Calculated properties

1. Mo5Ir3Ni2 (space group Cm), at 10 gigapascals: DFT-PBEsol mean atomic volume 13.5 A^3/atom
2. ZnSiO3 (space group R3c): BLYP+D3(BJ) formation enthalpy -2.23 eV per atom [experiment: ZnSiO3 (phase not stated): formation enthalpy = -1260 kJ/mol (298 K)]
3. LaTiP2 (space group R-3m): DFT-r2SCAN DOS within ~0.2 eV of E_F 0.541 states/eV per atom, Fermi-surface average of v_F 4.220 10⁵ m/s
4. Zn2SeS (space group P-4m2): MACE-MPA-0 (machine-learned potential) formation enthalpy -0.76 eV per atom
5. Sc3Au2Zn (space group P4/mmm): DFT-PBEsol lowest zone-centre optic mode frequency (negative when imaginary) 55.95 cm^-1
6. C4H20B4F2N2O6 (space group P-1), at 3 gigapascals: HISS+SOC theoretical smallest valence-to-conduction band gap at the same k-point 5.957 eV
7. V2Al (space group Cmcm): r2SCAN+D3(BJ)-ATM DOS within ~0.2 eV of E_F 0.806 states/eV per atom
8. Co4Ni3Cu (space group P2/m): DFT-PBEsol mean atomic volume 10.5 A^3/atom
9. Re3Ir (space group Pm-3m), at the lattice parameters of Mn3Ir: DFT-PBEsol DOS within ~0.2 eV of E_F 0.589 states/eV per atom, Fermi-surface average of v_F 7.061 10⁵ m/s, isotropic shear modulus μ (Hill approximation) 433.4 GPa, modulus of elasticity (Hill average) 1142 GPa, stiffness matrix element C11 1391 GPa, stiffness matrix element C12 872.8 GPa
10. ScTi2Fe3 (space group P4/mmm): DFT-PBEsol mean atomic volume 13.0 A^3/atom
11. CrRu2 (space group C2/m), -2.4% equibiaxial strain in (001): DFT-PBEsol DOS within ~0.2 eV of E_F 1.012 states/eV per atom, elastic strain energy 30.89 meV per atom, mean in-plane normal stress in the tension-positive convention -16.19 GPa
12. ZrTa2Ti3Ge2Si (space group Amm2): optB86b-vdW (remark: doubtful: it includes the strain energy of another functional's geometry) formation enthalpy -0.63 eV per atom